Ti4NbIr5 (P4/mmm) / r²SCAN / imaginary part of the interband dielectric function at 3 eV: 24 / imaginary part of the interband dielectric function at 5 eV: 15
Ni2CoGe (I4/mmm) / r²SCAN / imaginary part of the interband dielectric function at 3 eV: 11 / imaginary part of the interband dielectric function at 5 eV: 8.1
Y3InC3 (Pmma) / r²SCAN / imaginary part of the interband dielectric function at 0.5 eV: 22 / imaginary part of the interband dielectric function at 0.75 eV: 24 / imaginary part of the interband dielectric function at 1 eV: 16 / imaginary part of the interband dielectric function at 1.25 eV: 14 / imaginary part of the interband dielectric function at 1.5 eV: 11 / imaginary part of the interband dielectric function at 2 eV: 9.4
ScNiSb2 (P4/nmm) / r²SCAN / imaginary part of the interband dielectric function at 3 eV: 12 / imaginary part of the interband dielectric function at 5 eV: 8.3
HfTi2Rh3 (P4/mmm) / r²SCAN / imaginary part of the interband dielectric function at 3 eV: 18 / imaginary part of the interband dielectric function at 5 eV: 13
Fe2AlGe (P4/mmm) / r²SCAN / imaginary part of the interband dielectric function at 0.5 eV: 26 / imaginary part of the interband dielectric function at 0.75 eV: 23 / imaginary part of the interband dielectric function at 1 eV: 21 / imaginary part of the interband dielectric function at 1.25 eV: 20 / imaginary part of the interband dielectric function at 1.5 eV: 21 / imaginary part of the interband dielectric function at 2 eV: 16
Nb5Mo3 (P4/mmm) / r²SCAN / imaginary part of the interband dielectric function at 0.5 eV: 69 / imaginary part of the interband dielectric function at 0.75 eV: 46 / imaginary part of the interband dielectric function at 1 eV: 32 / imaginary part of the interband dielectric function at 1.25 eV: 29 / imaginary part of the interband dielectric function at 1.5 eV: 28 / imaginary part of the interband dielectric function at 2 eV: 26
BaAg4Al9 (I4/mcm) / r²SCAN / imaginary part of the interband dielectric function at 3 eV: 14 / imaginary part of the interband dielectric function at 5 eV: 3.3
Sc5SiSe5 (C2/m) / r²SCAN / imaginary part of the interband dielectric function at 0.5 eV: 2.5 / imaginary part of the interband dielectric function at 0.75 eV: 3.0 / imaginary part of the interband dielectric function at 1 eV: 2.9 / imaginary part of the interband dielectric function at 1.25 eV: 4.4 / imaginary part of the interband dielectric function at 1.5 eV: 6.9 / imaginary part of the interband dielectric function at 2 eV: 6.9
Au2Zn3Ga (Pmc21) / r²SCAN / imaginary part of the interband dielectric function at 3 eV: 10 / imaginary part of the interband dielectric function at 5 eV: 3.5
BaAu2In2 (C2/m) / r²SCAN / imaginary part of the interband dielectric function at 3 eV: 7.6 / imaginary part of the interband dielectric function at 5 eV: 5.3
Sc2SiSe (P4/mmm) / r²SCAN / imaginary part of the interband dielectric function at 3 eV: 9.8 / imaginary part of the interband dielectric function at 5 eV: 6.2
Sc6As3P2S (C2/m) / r²SCAN / imaginary part of the interband dielectric function at 0.5 eV: 0.67 / imaginary part of the interband dielectric function at 0.75 eV: 1.6 / imaginary part of the interband dielectric function at 1 eV: 3.8 / imaginary part of the interband dielectric function at 1.25 eV: 8.2 / imaginary part of the interband dielectric function at 1.5 eV: 9.4 / imaginary part of the interband dielectric function at 2 eV: 11
La4SnAs2S (P2/m) / r2SCAN+rVV10 / imaginary part of the interband dielectric function at 3 eV: 7.8 / imaginary part of the interband dielectric function at 5 eV: 8.0
Ag2Zn4Al3 (P3m1) / r²SCAN / imaginary part of the interband dielectric function at 3 eV: 5.8 / imaginary part of the interband dielectric function at 5 eV: 1.8
SrMg2Zn2 (C2/m) / r²SCAN / imaginary part of the interband dielectric function at 0.5 eV: 59 / imaginary part of the interband dielectric function at 0.75 eV: 38 / imaginary part of the interband dielectric function at 1 eV: 27 / imaginary part of the interband dielectric function at 1.25 eV: 17 / imaginary part of the interband dielectric function at 1.5 eV: 14 / imaginary part of the interband dielectric function at 2 eV: 12
SrCa12Zn6 (Im-3) / r²SCAN / imaginary part of the interband dielectric function at 0.5 eV: 106 / imaginary part of the interband dielectric function at 0.75 eV: 51 / imaginary part of the interband dielectric function at 1 eV: 30 / imaginary part of the interband dielectric function at 1.25 eV: 17 / imaginary part of the interband dielectric function at 1.5 eV: 11 / imaginary part of the interband dielectric function at 2 eV: 5.8
Sc4MgRh2 (R-3m) / r²SCAN / imaginary part of the interband dielectric function at 3 eV: 16 / imaginary part of the interband dielectric function at 5 eV: 8.4
LaScPt2Sn2 (P-3m1) / r²SCAN / imaginary part of the interband dielectric function at 3 eV: 10 / imaginary part of the interband dielectric function at 5 eV: 12
Ni3Cu2Al2 (C2/m) / r²SCAN / imaginary part of the interband dielectric function at 0.5 eV: 72 / imaginary part of the interband dielectric function at 0.75 eV: 41 / imaginary part of the interband dielectric function at 1 eV: 35 / imaginary part of the interband dielectric function at 1.25 eV: 30 / imaginary part of the interband dielectric function at 1.5 eV: 23 / imaginary part of the interband dielectric function at 2 eV: 15
Sc4SiTeSe2 (P2/m) / r²SCAN / imaginary part of the interband dielectric function at 3 eV: 7.0 / imaginary part of the interband dielectric function at 5 eV: 8.3
Ba2Pd4CuGa3 (P-4m2) / r²SCAN / imaginary part of the interband dielectric function at 0.5 eV: 68 / imaginary part of the interband dielectric function at 0.75 eV: 48 / imaginary part of the interband dielectric function at 1 eV: 31 / imaginary part of the interband dielectric function at 1.25 eV: 22 / imaginary part of the interband dielectric function at 1.5 eV: 18 / imaginary part of the interband dielectric function at 2 eV: 13
Ni12GeSi3 (P4/mmm) / r²SCAN / imaginary part of the interband dielectric function at 0.5 eV: 20 / imaginary part of the interband dielectric function at 0.75 eV: 34 / imaginary part of the interband dielectric function at 1 eV: 61 / imaginary part of the interband dielectric function at 1.25 eV: 83 / imaginary part of the interband dielectric function at 1.5 eV: 55 / imaginary part of the interband dielectric function at 2 eV: 29
HoIrGe (Pnma) / r²SCAN / imaginary part of the interband dielectric function at 0.5 eV: 27 / imaginary part of the interband dielectric function at 0.75 eV: 22 / imaginary part of the interband dielectric function at 1 eV: 23 / imaginary part of the interband dielectric function at 1.25 eV: 22 / imaginary part of the interband dielectric function at 1.5 eV: 20 / imaginary part of the interband dielectric function at 2 eV: 13
Mg2AgAl2 (C2/m) / r²SCAN / imaginary part of the interband dielectric function at 3 eV: 9.9 / imaginary part of the interband dielectric function at 5 eV: 1.7
Y2MnZnC (P4/mmm) / r²SCAN / imaginary part of the interband dielectric function at 0.5 eV: 19 / imaginary part of the interband dielectric function at 0.75 eV: 17 / imaginary part of the interband dielectric function at 1 eV: 23 / imaginary part of the interband dielectric function at 1.25 eV: 18 / imaginary part of the interband dielectric function at 1.5 eV: 14 / imaginary part of the interband dielectric function at 2 eV: 18
ZrVGe (P4/nmm) / r²SCAN / imaginary part of the interband dielectric function at 0.5 eV: 40 / imaginary part of the interband dielectric function at 0.75 eV: 30 / imaginary part of the interband dielectric function at 1 eV: 28 / imaginary part of the interband dielectric function at 1.25 eV: 32 / imaginary part of the interband dielectric function at 1.5 eV: 29 / imaginary part of the interband dielectric function at 2 eV: 22
BaRhZn2Ge (P4/mmm) / r²SCAN / imaginary part of the interband dielectric function at 0.5 eV: 5.6 / imaginary part of the interband dielectric function at 0.75 eV: 9.3 / imaginary part of the interband dielectric function at 1 eV: 11 / imaginary part of the interband dielectric function at 1.25 eV: 13 / imaginary part of the interband dielectric function at 1.5 eV: 15 / imaginary part of the interband dielectric function at 2 eV: 14
BaCo2AsP (I4mm) / r²SCAN / imaginary part of the interband dielectric function at 3 eV: 5.9 / imaginary part of the interband dielectric function at 5 eV: 7.0
CaYMgAl (P4mm) / r²SCAN / imaginary part of the interband dielectric function at 3 eV: 11 / imaginary part of the interband dielectric function at 5 eV: 3.7
Sr2Au5Zn2 (P4/mmm) / r²SCAN / imaginary part of the interband dielectric function at 0.5 eV: 52 / imaginary part of the interband dielectric function at 0.75 eV: 42 / imaginary part of the interband dielectric function at 1 eV: 38 / imaginary part of the interband dielectric function at 1.25 eV: 33 / imaginary part of the interband dielectric function at 1.5 eV: 22 / imaginary part of the interband dielectric function at 2 eV: 14
YCrMnSi2 (I-4m2) / r²SCAN / imaginary part of the interband dielectric function at 3 eV: 15 / imaginary part of the interband dielectric function at 5 eV: 8.2